DFT results

Formula & Space group & Case & Method & Remark & Result \\
\hline
dissociative electron attachment to gas-phase MnI(CO) yielding I⁻ and Mn(CO) & - & - & ωB97M-V//ωB97X-D3(BJ) & not checked against measurements; a ligand is only loosely held, with no true bond & E$_{th}$ (thermochemical, 0 K) -0.32 eV \\
the reaction Ru(CH3NC(CH2)NCH3)(Me-amd)(CO)2* → Ru(Me-amd)(CO)2* + CH3NC(CH2)NCH3* on Ru(10-11) & - & Me-amd: N,N'-dimethylacetamidinate & RPBE//rev-vdW-DF2 & this method puts whole depositions too far uphill & reaction energy relative to isolated adsorbed species, without coadsorbate interactions -1.30 eV \\
2H-MoTe2 & P63/mmc & Sn on Te's site & r²SCAN+rVV10 with HSE06 band edges & - & most positive stable charge state 0.00 e \\
Zn–Tc pair (neutral atoms, isolated) & - & spin-polarized (unrestricted), lowest state found & scalar-relativistic r²SCAN & - & S² expectation value at an internuclear distance of 1.3 Å 0.76; S² expectation value at an internuclear distance of 1.4 Å 0.76; S² expectation value at an internuclear distance of 1.5 Å 3.83; S² expectation value at an internuclear distance of 1.6 Å 3.83; S² expectation value at an internuclear distance of 1.8 Å 3.84; S² expectation value at an internuclear distance of 2 Å 3.86 \\
Si-Cl bond breaking in SiCl$_{2}$(OH)-Cl (etch species: OH⁻, solvent: water) & - & associative pathway, 3 additional explicit waters, etchant concentration 1 mol/L & ωB97M-V/C-PCM//B3LYP-D4 & this method missed its lab check; the change with temperature is unreliable & log10 of the Eyring rate constant per bond (s⁻¹) at 80 °C and 1 M etchant 4.2 \\
amorphous SiO$_{2}$ with 4.1×10¹⁴ OH/cm² & - & reaction O-H* + Ru(EtCp)2 → O-Ru(EtCp)* + EtCpH (Ru(EtCp)2 = bis(ethylcyclopentadienyl)ruthenium) at a full inhibitor layer of benzotriazole (bound by benzotriazole + OH* → C6H4N3* + H2O; 2.1 per nm²), 10 Pa gas pressure, 1.45 nm² cell & transition-state theory on ωB97M-V//r²SCAN+rVV10 & not checked against measurements; an unconfirmed saddle; one patch of a glass that a learned potential made; the slab has a lower form; with estimated vibrations & Arrhenius E$_{a}$ of the reaction from the adsorbed state at 250 °C 2.76 eV; log k (base 10, k in s⁻¹) for the surface reaction from the adsorbed state at 250 °C -15.6; common logarithm of the rate coefficient for the reverse process (per second) at 250 °C 4.9; log10 of the reaction probability per surface collision at 250 °C -23.4 \\
aqueous conversion of [BiF(OH)(H2O)3]⁺ (distorted square pyramidal, singlet) to [BiF(OH)(H2O)4]⁺ (pentagonal pyramidal, singlet) & - & any H2O consumed or released counted as liquid water & LC-ωPBE-D3(BJ)/SMD//B3LYP-D4 with no outer waters & not checked against measurements & ΔG⦵ at 25 °C 8.9 kJ mol⁻¹ \\
polar orthorhombic (Pca21) ZrO$_{2}$ with Mg on 3.12% of the cation sites and compensating vacancies on 1.56% of the O sites & - & ε = 0% (biaxial), (001) film, Zr$_{31}$MgO$_{63}$ SQS supercell, uniform P reversal along the tetragonal-mediated path & DFT-LDA & not checked against measurements & activation barrier for ferroelectric switching 28.5 meV per formula unit; E$_{reversed}$ − E$_{initial}$ (dopants fixed in place) 7.3 meV per formula unit; spontaneous polarization P$_{s}$ (half the switched charge along c) 51.7 μC/cm2 \\
CH$_{3}$CCH* on the Mo/N-terminated β-Mo$_{2}$N(001) surface & - & - & rev-vdW-DF2 & - & shortest C-Mo distance (adsorbate C, surface Mo) 2.10 Å; shortest H-Mo distance (adsorbate H, surface Mo) 2.02 Å; longest C–H bond in the adsorbed species 1.17 Å; max. C-C bond length (adsorbate) 1.50 Å \\
wurtzite Al$_{0.67}$Sc$_{0.33}$N with Si on 2.08% of the cation sites and C on 2.08% of the anion sites & - & zero external stress, random alloy modelled by one Al$_{31}$Sc$_{16}$SiCN$_{47}$ SQS, no domain walls & HSE & not checked against measurements & elastic constant C$_{11}$ 317 GPa; elastic constant C$_{12}$ 151 GPa; elastic constant C$_{13}$ 134 GPa; elastic constant C$_{33}$ 209 GPa; elastic constant C$_{44}$ 106 GPa \\
the third transition state in the aqueous cleavage of the Si-O bond of Si(CH3)(OH)2-OH (a cluster model of a low-k organosilicate) by HF & - & 3 further explicit waters, etchant at 1 mol/L, associative path; at this point: Si-O breaks & B3LYP-D4/C-PCM & - & r(Si–O_leaving) 2.275 Å; unsigned wavenumber of the imaginary mode 130 cm⁻¹ \\
Si$_{28}$B$_{6}$P$_{4}$O$_{75}$ model of BPSG with three B and two P for every 14 Si & - & reaction P=O + HF → P(F)-OH of one molecule with one P=O bond, at one 1.45 Å bond picked as typical, with the attacked P bonded to O at 1.45, O at 1.57, O at 1.57 and O at 1.58 Å, and the double bond's O to P at 1.45 Å, the 1st of 2 such & transition-state theory on r²SCAN+rVV10 & not checked against measurements; the glass is a bond-switching model; no tunnelling or back reaction & common logarithm of the preexponential factor A in s⁻¹ (T = 900 °C, zero-point contribution included) 12.1 \\